DFT results

At the r2SCAN level, ordered In-for-Ge substitution (1 per 16 Ge sites) in germanium (Fd-3m) (neutral Ge15In cell of symmetry F-43m, in tension along [111], other stresses relaxed) shows a relative change in volume ΔV/V0 under 1% tensile strain of 0.5 %, a relative change in volume ΔV/V0 under 2.5% tensile strain of 1.4 %, a relative change in volume ΔV/V0 under 5% tensile strain of 3.0 %, a relative change in volume ΔV/V0 under 7.5% tensile strain of 4.8 %, a relative change in volume ΔV/V0 under 10% tensile strain of 6.7 % and a relative change in volume ΔV/V0 under 12.5% tensile strain of 8.6 %.
According to harmonic transition-state theory on rev-vdW-DF2, the reaction Al(CH3)2Cl2* → Al(CH3)2Cl* + Cl* on Al-terminated D023-ZrAl3(110) (remark: this method missed its lab check on barriers) has a log10 of the forward rate coefficient in s⁻¹ at 200 °C of 7.5, a log10 of the forward rate coefficient in s⁻¹ at 300 °C of 8.4, a log10 of the forward rate coefficient in s⁻¹ at 400 °C of 9.0 and a log10 kb (s⁻¹ per site, unit coverages) at 300 °C of 5.5.
At the LAK on r2SCAN geometries level, a Zn atom (bonded to 5 O; 3.88 Å from the defect) at an O vacancy (charge 0; the missing O was bonded to 4 Zn; nearest metals Zn at 1.4 Å, Zn at 1.6 Å, Zn at 1.7 Å, Zn at 2.3 Å and Zn at 3.1 Å) in amorphous indium zinc oxide with an atomic In:Zn ratio of 1:2 (remark: such values missed their lab check; a learned potential made the glass) shows an electric quadrupole interaction constant C_Q(⁶⁷Zn) of -10.8 MHz.
At the HSE06 level, a V_O–H pair near the monoclinic HfO2(001)/amorphous SiO2 heterointerface (0.2 Å into the monoclinic HfO2 from interface 1) (remark: one site in one model; the passivant doesn't stay bonded at the defect; its depth differs with its charge) shows a M_tot (spin) for charge state +3 of 0.00 μ_B, a H–O bond length, the shortest bond of the H atom, in charge state +3 of 0.965 Å and an IAO charge of the H atom, charge state +3 of 0.44 e.
According to RPBE on r2SCAN geometries, Pd at an Ni site in a-Ni50Zr50 (mean over sites) (remark: the same calculation in r2SCAN missed its lab check; a learned potential made the glass; only 1 site gave a value; sites were chosen for an easy hop of the host's atom) has a vacancy-mechanism activation energy referenced to Ni self-diffusion, ΔEm − Eb with Eb positive for attraction of -0.02 eV.
According to DD-PBE0 on HSE06 geometries, Ga on Mg's site next to Ga on Mg's site in MgO (Fm-3m) (charge +1, spin 1/2, about C2v symmetry, nucleus: Mg with 6 O at 2.05 to 2.13 Å, 4.32 Å from the atom with the most spin, mean of 2 alike) (remark: this charge is never the stable one) has a magnesium-25 quadrupole coupling constant eQV_zz/h of -3.22 MHz and a Voronoi spin population of the atom of 0.008 electrons.
At the DD-PBE0 on HSE06 geometries level, a S–F defect pair (S_{O}–F_{i}) in monoclinic hafnium dioxide (charge 0, spin 1/2, on the O site with 3 Hf at a mean 2.08 Å, about C1 symmetry, nucleus: Hf with 7 O at 2.04 to 2.24 Å, 4.08 Å from the atom with the most spin) (remark: this charge is never the stable one; the isotropic part lacks core polarization) shows an isotropic hyperfine coupling constant of ¹⁷⁷Hf of 12.5 MHz and a dipolar ¹⁷⁷Hf hyperfine coupling constant T (A∥ = a_iso + 2T) of 2.15 MHz.
At the HSE06 on r2SCAN geometries level, an extra Ni atom in amorphous ZrSiO4 (charge +3, Fermi level at mid-gap, mean over cells' lowest sites) (remark: not checked against measurements; a learned potential made the glass; charge or spin leaves the guest in some cells; an electronic state is unsure; this method may prefer other sites) shows a dissolution energy with respect to a free Ni atom of -1.88 eV.
At the r2SCAN+rVV10 level, the etch step (*C)3Si• + XeF2(g) → (*C)3SiF + XeF(g) (the dangling bond taking F from XeF2) on 4H-SiC(0001), with one H on each top Si atom (0.98 nm² cell) (remark: on the hexagonally stacked one of this polytype's two terraces) shows a newly formed Si–F bond distance in the product state of 1.61 Å.
According to PBEsol on HSE06 geometries, a C–Sr defect pair (C_{O}–Sr_{Hf}) in HZO (Pc) (polar orthorhombic phase, Hf and Zr in alternate (001) planes, charge +1, spin 1/2, on the O site with 2 Hf and 2 Zr at a mean 2.19 Å, about C1 symmetry, nucleus: O with 1 C at 1.39 Å, 2 Hf at 2.18 to 2.34 Å and 1 Zr at 2.31 Å, 1.39 Å from the atom with the most spin) (remark: this charge is never the stable one) has a ¹⁷O Fermi contact term of -5.27 MHz, a ¹⁷O anisotropic HFCC A_aniso (A∥ = A_iso + 2A_aniso) of -14.1 MHz, a CQ(¹⁷O) of -6.18 MHz and a Voronoi spin population of the atom of 0.089 electrons.
At the r2SCAN on r2SCAN+rVV10 geometries level, a C atom (in CH3In; bonded to 3 H and In) of the adsorbed product of the step O-H* + O-InMe2* → (O)2InMe* + CH4 (earlier: InMe3 binds at O-H and loses Me as CH4) on (0001) face of wurtzite-structure ZnO after hydroxylation, carrying 5.6 OH bridges per nm² (coverage 0.92 per nm²) (remark: the slab has an unscreened polarization field; the product may have lower forms) shows a ground-state QTAIM charge of C of -0.35 e, a QTAIM charge of C in the presence of the core hole, including the hole's charge of -1.20 e and a screening electrons gained by the adsorbate with the core hole (Bader count, which overstates charge transfer) of 0.32.
According to r2SCAN+rVV10, an isolated Si adatom on Mo(211) (remark: the slab's magnetism may be an artefact) has a dTS(ad–Mo), shortest, lowest-barrier hop of 2.49 Å, a height h at the TS of the most favorable hop, above the top atom of the clean surface of 1.21 Å, a Bader charge in the transition state (TS) of the easiest hop of -0.43 e and an absolute value of the Hirshfeld-projected spin moment on the adatom, easiest-hop TS of 0.01 μ_B.